Computed values

1. TmCu3Ni4O12 (space group Im-3): r²SCAN density 7.19 g/cm³, energy above competing phases -4 meV/atom, states at Fermi level 0.18 per eV per atom
2. orthorhombic KBePO₄ (potassium beryllium phosphate) (space group Pna2₁): HSE06 computed band gap 7.21 eV
3. Lu3AlO6 (space group R-3), (21-31) surface: r²SCAN surface energy 1.45 J/m2
4. monoclinic EuSnI₄ (space group P2₁): r²SCAN energy of formation -1.18 eV/atom
5. monoclinic Rb₄U₃O₈(AsO₄)₂ (space group P2₁/m): r2SCAN+rVV10 volume 16.9 Å³/atom
6. RbMnF4 (space group P21/c): PBEsol+DMFT at 600 K magnetic ions' share of the states at the poorer edge of that gap 80 %
7. double perovskite barium indium tantalate: r2SCAN+rVV10 shear modulus 92 GPa, Young's modulus 233 GPa
8. orthorhombic Cs₂HfS₃ (space group Cmcm): r²SCAN shear modulus 12 GPa, Young's modulus 30 GPa
9. orthorhombic Cs₂O₂ (cesium peroxide) (space group Immm): r²SCAN density 4.70 g/cm³, energy above competing phases -81 meV/atom, cohesive energy 2.91 eV/atom; vs observed: density 4.74 g/cm³ (powder, X-ray density)
10. La2B4O9 (space group P-1): HSE06 computed least direct gap 6.91 eV, computed band gap with spin-orbit coupling 6.89 eV
11. Th3Pt5 (space group P-62m): derived from the RPA on the volume (on r2SCAN's orbitals) mass of Th per volume by the RPA 6.60 g/cm³
12. hexagonal Ti₅ZnGa₃ (space group P6₃/mcm): r²SCAN largest atomic moment 0.51 μB, magnetisation 0.00 T, size of the spin polarisation at Fermi level 0.00 %, lead of parallel spins over the best other order -5 meV per magnetic atom
13. Ra6Ca7H26 (space group C2/m): r²SCAN density 4.09 g/cm³, energy above competing phases 73 meV/atom, cohesive energy 2.69 eV/atom
14. tetragonal ErTiSi (001) surface (space group P4/nmm): r²SCAN work function 2.83 eV
15. monoclinic Ga₂AlTe₃ (space group C2/m), light: 638, lifetime: 1, gap: HSE06, bands: semilocal, shift: -0.16: AMSET (on r2SCAN's bands) (remark: with an input set by hand) mobility of electrons in the cell 168.3 cm²/(V s), mobility of holes in the cell 33.7 cm²/(V s)
16. monoclinic Sr₃Al₂O₆ (tristrontium aluminate) (space group C2/c): r²SCAN net moment 0.00 μB/atom